DFT results

Calculations on CuFe8Pt (Cmmm) with PBEsol yield a V/N of 11.6 A^3/atom.
With PBEsol, we obtain for Nb5MnRh4 (P4/mmm) a V/N of 15.1 A^3/atom.
Calculations on N (P21, no. 4) (at a pressure of 4 GPa) with r2SCAN+D3(BJ) yield a Voigt–Reuss–Hill shear modulus of 4.58 GPa, a modulus of elasticity (Hill average) of 12.90 GPa and a ν_H of 0.408.
Calculations on Ti6P3Se4S2 (C2/m, no. 12) with r2SCAN+D3(BJ) yield a ⟨d_NN⟩ (Ti site, 6-fold coordination) of 2.488 angstrom.
With MACE-MPA-0 (machine-learned potential), we obtain for Ni6FeCo5 (Immm) (remark: without LO-TO splitting) a highest optical phonon frequency at Γ of 246 cm-1.
Calculations on C7H7IN2S (P-1, no. 2) (at a pressure of 2 GPa) with r2SCAN+rVV10+SOC yield a calculated E_g (direct) of 3.227 eV.
Calculations on In2Y7Se3 (C2/m, no. 12) (-1.5% equibiaxial strain in (001)) with PBEsol (remark: doubtful: the average over energy may be far from the value at the Fermi level itself, and can even change the other way) yield an average DOS within approximately ±0.4 eV of the Fermi level of 0.864 states/eV per atom.
With PBEsol, we obtain for cubic ZnS a calculated E_g of 2.09 eV. When it is measured, the band gap is 3.54 eV (sphalerite, 298 K).
With r2SCAN+SOC, we obtain for MnS (Fm-3m, no. 225) (remark: not the ground state) a calculated E_g of 0.00 eV.
With SCAN+rVV10, we obtain for As2O2Te (I4/mmm, no. 139) a ΔH_f of -0.46 eV per atom.
Calculations on Zn4Mg3STe6 (R3m, no. 160) with MACE-MPA-0 (machine-learned potential) yield a V/N of 30.3 A^3/atom.
With HSE06, we obtain for BiInCs2I6 (Fm-3m, no. 225) (+1.5% equibiaxial strain in (111)) a V/N of 51.2 A^3/atom.